1. Ga2O3 (C2/m), β-gallia-type structure, axes b < c < a, β = 104°, in biaxial tension in (100), equal strains in the plane, free along its normal: r²SCAN (remark: past the first instability in r2SCAN) in-plane normal stress (along [010], at the highest stress, positive in tension) 15.6 GPa, in-plane normal stress (perpendicular to [010] in the plane, at the highest stress, positive in tension) 15.9 GPa, shortest Ga-O distance (among the unstrained crystal's neighbours, at the highest stress) 1.87 Å, longest Ga-O distance (among the unstrained crystal's neighbours, at the highest stress) 2.36 Å
2. CoSi2 (Fm-3m), fluorite-type structure, in uniaxial strain normal to (111), lateral lattice held: r²SCAN (remark: past the first instability in r2SCAN) in-plane normal stress (along [1-10], at the highest stress, positive in tension) 16.3 GPa, in-plane normal stress (perpendicular to [1-10] in the plane, at the highest stress, positive in tension) 16.3 GPa, shortest Si-Si distance (among the unstrained crystal's neighbours, at the highest stress) 2.7 Å, longest Si-Si distance (among the unstrained crystal's neighbours, at the highest stress) 3.31 Å, shortest Co-Si distance (among the unstrained crystal's neighbours, at the highest stress) 2.5 Å, longest Co-Si distance (among the unstrained crystal's neighbours, at the highest stress) 2.86 Å
3. NiAl (Pm-3m), in biaxial tension in (111), equal strains in the plane, free along its normal: r²SCAN (remark: past the first instability in r2SCAN) in-plane normal stress (along [1-10], at the highest stress, positive in tension) 31.1 GPa, in-plane normal stress (perpendicular to [1-10] in the plane, at the highest stress, positive in tension) 31.1 GPa, shortest Ni-Al distance (among the unstrained crystal's neighbours, at the highest stress) 2.37 Å, longest Ni-Al distance (among the unstrained crystal's neighbours, at the highest stress) 2.87 Å, shortest Ni-Ni distance (among the unstrained crystal's neighbours, at the highest stress) 3.18 Å, longest Ni-Ni distance (among the unstrained crystal's neighbours, at the highest stress) 3.18 Å
4. cubic C (No. 227), one-dimensional strain normal to (100), laterally clamped: r²SCAN (remark: past the first instability in r2SCAN) in-plane normal stress (along [010], at the highest stress, positive in tension) -20.9 GPa, in-plane normal stress (perpendicular to [010] in the plane, at the highest stress, positive in tension) -20.9 GPa, shortest C-C distance (among the unstrained crystal's neighbours, at the highest stress) 1.76 Å, longest C-C distance (among the unstrained crystal's neighbours, at the highest stress) 1.76 Å
5. rhombohedral Al₂O₃ (No. 167), corundum lattice, balanced biaxial tensile strain parallel to (0001), unconstrained out of plane: r²SCAN (remark: past the first instability in r2SCAN) in-plane normal stress (along [2-1-10], at the highest stress, positive in tension) 55.4 GPa, in-plane normal stress (perpendicular to [2-1-10] in the plane, at the highest stress, positive in tension) 55.4 GPa, shortest Al-O distance (among the unstrained crystal's neighbours, at the highest stress) 2.05 Å, longest Al-O distance (among the unstrained crystal's neighbours, at the highest stress) 2.16 Å
6. TaN (P-6m2), WC-type structure, in biaxial tension in (10-10), equal strains in the plane, free along its normal: r²SCAN in-plane normal stress (along [-12-10], at the highest stress, positive in tension) 45.2 GPa, in-plane normal stress (perpendicular to [-12-10] in the plane, at the highest stress, positive in tension) 71.3 GPa, shortest Ta-N distance (among the unstrained crystal's neighbours, at the highest stress) 2.21 Å, longest Ta-N distance (among the unstrained crystal's neighbours, at the highest stress) 2.57 Å
7. HfO2 (P21/c), baddeleyite structure, axes a < b < c, β = 100°, in biaxial tension in (010), equal strains in the plane, free along its normal: r²SCAN (remark: past the first instability in r2SCAN) in-plane normal stress (along [100], at the highest stress, positive in tension) 17.7 GPa, in-plane normal stress (perpendicular to [100] in the plane, at the highest stress, positive in tension) 12.3 GPa, shortest Hf-O distance (among the unstrained crystal's neighbours, at the highest stress) 2.04 Å, longest Hf-O distance (among the unstrained crystal's neighbours, at the highest stress) 2.53 Å, shortest O-O distance (among the unstrained crystal's neighbours, at the highest stress) 2.59 Å, longest O-O distance (among the unstrained crystal's neighbours, at the highest stress) 2.68 Å